Computed values

Q: What does DFT (PBE) give for YInGeSiO7 (P1) (+2% (001) biaxial strain, out-of-plane dimension fixed)?
A: The strain energy is 8.381 meV per atom and the mean in-plane stress σ∥ (positive = tensile) is 5.207 GPa.

Q: What does SCAN give for rhombohedral Sb (R-3m) (+2.4% uniaxial strain along [0001], other dimensions held)?
A: The strain energy is 2.954 meV per atom and the uniaxial stress (tension positive) is 1.325 GPa.

Task: estimate the DFT (PBE) result for CaHfTa2O8 (P2) (-2.4% uniaxial strain along [001], other dimensions held).
Answer: strain energy 6.383 meV per atom and uniaxial stress (tension positive) -6.463 GPa

Q: What does DFT (PBEsol) give for a sheet of Mg2Cd2I5Cl3 (+2% biaxial strain in its plane)?
A: The strain energy is 3.761 meV per atom and the avg. in-plane σ2D (tension > 0) is 0.725 N/m.

Q: What does DFT (PBEsol) give for perite (PbBiO2Cl) ((100)-plane biaxial strain: -1%)?
A: The strain energy is 1.771 meV per atom and the mean in-plane stress σ∥ (positive = tensile) is -1.262 GPa.

Q: What does DFT (PBE) give for ordered MnP0.5As0.5 (Pmc21) (+1.5% (001) biaxial strain, out-of-plane dimension fixed) (remark: doubtful)?
A: The strain energy is 5.593 meV per atom.

Q: What does MACE-MPA-0 (machine-learned potential) give for Ga3V3N8 (P-6) (+1.6% uniaxial strain along [11-20])?
A: The strain energy is 0.563 meV per atom and the uniaxial stress (tension positive) is 0.791 GPa.

Q: What does MACE-MPA-0 (machine-learned potential) give for SrTiO3 (Amm2) ((010)-plane biaxial strain: -1%)?
A: The strain energy is 2.530 meV per atom and the mean in-plane stress σ∥ (positive = tensile) is -3.358 GPa.

Q: What does DFT (PBEsol) give for In2Te5 (I4/m) (under uniaxial strain of +0.75% in the [001] direction)?
A: The strain energy is 0.288 meV per atom and the uniaxial stress (tension positive) is 0.378 GPa.

Q: What does MACE-MPA-0 (machine-learned potential) give for ordered Hf0.25Ti0.75N (P4/mmm) ((100)-plane biaxial strain: -1.5%)?
A: The strain energy is 6.880 meV per atom and the mean in-plane stress σ∥ (positive = tensile) is -7.311 GPa.

Q: What does SevenNet-l3i5 (machine-learned potential) give for Ba2YCu3O8 (P4/mmm) ((001)-plane biaxial strain: -2%)?
A: The strain energy is 9.079 meV per atom and the mean in-plane stress σ∥ (positive = tensile) is -5.809 GPa.

Q: What does PET-OMAD-S (machine-learned potential) give for NbReSi4 (C2/m) (+0.8% biaxial strain in the (001) plane)?
A: The strain energy is 2.199 meV per atom and the mean in-plane stress σ∥ (positive = tensile) is 3.190 GPa.